Computed values

Q: What does r²SCAN+D4 give for Ag2 Br6 Te1 (space group #148)?
A: The volume is 30 Å3/atom.

Task: estimate the r²SCAN result for Au1 Ba3 In1 (space group #62).
Answer: volume 41 Å3/atom

Q: What does r²SCAN give for Al2 Ge1 Te1 (space group #122)?
A: The shear modulus μ is 33 GPa and the Young's modulus of elasticity is 82 GPa.

Task: estimate the r²SCAN result for the Te2 Y3(100) surface (space group #62) (remark: on (100), next to Y).
Answer: dissociation barrier of adsorbed CH4 (r2SCAN) 0.63 eV, DFT-r2SCAN reaction barrier for CH4 dissociation starting from the free molecule and clean surface 0.417 eV, energy of dissociatively adsorbed CH4 with adjacent fragments, using the r²SCAN functional -1.09 eV and CH4 dissociation TS energy (r2SCAN) 0.42 eV

Task: estimate the r²SCAN+rVV10 result for F12 H12 Hf1 O4 Os1 (space group #2).
Answer: B0 15 GPa

Task: estimate the r²SCAN+rVV10 result for the Hf1 S1 Se2(100) surface (space group #11).
Answer: surface energy 0.3 J/m²

Task: estimate the r²SCAN result for the Cr1 Dy3 O6(21-34) surface (space group #148) (remark: 4f levels left out).
Answer: electron affinity Eea calculated with a semilocal XC functional 1.18 eV and semilocal ionization energy 4.08 eV

Q: What does r²SCAN+rVV10 give for Cs2MnBr5 (space group P4/mmm)?
A: The total magnetic moment per atom is 0.0 μB/atom.

Q: What does r²SCAN give for Cu2 Hg1 Se2 Sn1 Te2 (space group #5)?
A: The total magnetic moment per atom is 0.0 μB/atom.

Task: estimate the r²SCAN+U result for a neutral Cr vacancy in Fe3CrV4O16 (space group C2).
Answer: net moment change per monovacancy (ΔM_vac) 2 μ_B

Q: What does r²SCAN give for the olivine-type Mg2SiS4(011) surface (space group #62)?
A: The surface energy is 0.6 J/m².

Task: estimate the r²SCAN+rVV10 result for ZrRuH3 (space group Cmcm).
Answer: ρ 7.42 g/cm^3, ΔE vs. competing phases -72 meV atom⁻¹, cohesive energy 4.40 eV per atom and total DOS at the Fermi energy 0.21 per eV per atom